First-principles data

## Sc6Ir16Si7 in Fm-3m
a learned potential, on a structure that the potential relaxed and DFT didn't results
volume by a learned potential, on a structure that it relaxed and DFT didn't: 14.79 Å³ per atom
formation energy by a learned potential, on a structure that it relaxed and DFT didn't: -0.806 eV per atom
energy above rivals by a learned potential, on a structure that it relaxed and DFT didn't: 78 meV per atom

## Ba3 O6 Si1 in C2/c, #15
r2SCAN results
formation energy: -2.84 eV/atom

## O1 Sb6 Se2 Sn9(2-12) surface in P1, #1
r2SCAN results
remark: perhaps lowered by a distortion
surface energy: 0.33 J/m2

## Cd24 Mg5 Se30 Si1 in C2, #5
HSEsol results
calculated band gap with spin-orbit coupling: 0.73 eV
density: 5.23 g/cm³
energy above competing phases: 42 meV/atom

## As1 O2 in C2/c, #15
r2SCAN+rVV10 results
bulk modulus: 144 GPa

## Pt1 Te1(0001) surface in R-3m, #166, slab: large
learned potential, on a structure that it relaxed and DFT didn't results
adsorption energy of O by a learned potential, on a structure that it relaxed and DFT didn't: 2.42 eV
adsorption energy of OH by a learned potential, on a structure that it relaxed and DFT didn't: 1.00 eV
adsorption energy of CH3 by a learned potential, on a structure that it relaxed and DFT didn't: 0.97 eV

## Ag1 Ga1 Mg1 Se3 in Cm, #8
r2SCAN+rVV10 results
bulk modulus: 56 GPa

## Ni1 Pt3 Si2 in P-4m2, #115
r2SCAN results
formation energy: -0.63 eV/atom

## CuMn2CrO6 in C2/m
r2SCAN results
largest atomic moment: 2.53 μB
magnetisation: 0.00 T
lead of parallel spins over the best other order: -10 meV per magnetic atom

## TiP2O6F2 in P-3m1
r2SCAN+D4 results
density: 2.90 g/cm³
energy above competing phases: -26 meV/atom

## NaP3H2 in Cc
HSE06 results
calculated least direct gap: 3.01 eV

## Mn1 Nb1 Si1 in P-62m, #189
SCAN results
largest atomic moment: 2.73 μB
magnetisation: 0.00 T
size of the spin polarisation at Fermi level: 0.00 %
lead of parallel spins over the best other order: -98 meV per magnetic atom

## O4 Ti1 V2 in Fd-3m, #227
r2SCAN results
largest atomic moment: 2.01 μB
magnetisation: 0.00 T
lead of parallel spins over the best other order: -265.9 meV per magnetic atom

## Cd8 K16 O1 Te15 in Pmc21, #26
r2SCAN+rVV10 results
formation energy: -1.03 eV/atom

## Mg31Zn8RuO40 in P4/m
HSE06 results
calculated band gap: 2.95 eV

## Bi2 Ge1 S4 in R-3m, #166
r2SCAN+rVV10 results
magnetic moment: 0.00 μB/atom

## α-AgSO4 in C2/c, #15
r2SCAN+rVV10 results
largest atomic moment: 0.43 μB
magnetisation: 0.00 T
lead of parallel spins over the best other order: -55 meV per magnetic atom

## Ti2PTe2 in P63/mmc
r2SCAN+rVV10 results
barrier to sliding: 2.94 meV/Å²
barrier to sliding, at the harder gap if there are two: 2.94 meV/Å²

## Cu1 F2 in Pnnm, #58, start: r²SCAN
G0W0@r2SCAN results
band gap by G0W0 from r2SCAN: 2.76 eV
least direct gap within one spin by G0W0 from r2SCAN: 3.00 eV
splitting of the conduction edge between the spins by G0W0 from r2SCAN: 2.33 eV
splitting of the valence edge between the spins by G0W0 from r2SCAN: 0.89 eV

## As4 Cs2 Sc5 Te6 Th3 in R-3m, #166
r2SCAN results
remark: with spin-orbit coupling
energy above competing phases: 41 meV/atom

## At1 Cu1 In31 P31 in Cm, #8
r2SCAN+rVV10 results
volume: 25.6 Å³/atom

## Ag1 Au1 F4(010) surface in Cmc21, #36
HSE06, as a correction to r2SCAN+rVV10 results
ionisation energy by HSE06: 8.27 eV
electron affinity by HSE06 at the most stable face: 5.52 eV

## Ge3 Nd2 O9 in P-1, #2
r2SCAN results
formation energy: -2.56 eV/atom

## Al1 La1 O5 Sr2 in C2, #5
HSE06 results
volume: 14.2 Å³/atom

## B3 Ge2 Li7 O12 in P-4, #81
B3LYP results
formation energy: -2.34 eV/atom

## Ge2 N4 Ti1 in P21/m, #11
r2SCAN results
formation energy: -0.59 eV/atom

## As2 O5 Sc2 Sr3 Zn2 in I4/mmm, #139
r2SCAN results
density: 5.13 g/cm³
energy above competing phases: -13 meV/atom
cohesive energy: 5.14 eV/atom

## Ce1 O4 Th1 in R-3m, #166
r2SCAN results
shear modulus: 85 GPa
Young's modulus: 223 GPa

## Be1 Ca2 N2 in Ibam, #72
r2SCAN results
bulk modulus: 110 GPa

## HfRu3Be2Al6 in P6/mmm
r2SCAN results
shear modulus: 87 GPa
Young's modulus: 221 GPa

## orthorhombic CaVO3 in Pnma, #62
HSE06 results
calculated least direct gap: 2.16 eV
density: 4.31 g/cm³
energy above competing phases: 24 meV/atom
experiment: density 4.291 g/cm³ (perovskite type, X-ray cell volume)

## B2 La1 Os2(131) surface in Fddd, #70
r2SCAN results
surface energy: 2.03 J/m2